Simulation summary

We ran HSE06 on BiScO3 (C2/m) and found that its clamped-ion dielectric permittivity ε(∞) is 4.87, its real part of the refractive index is 2.21, its birefringence is 0.060, its reflectivity below the band gap is 0.142 and its high-frequency polarizability α_∞ is 9.62 Å³ per formula unit.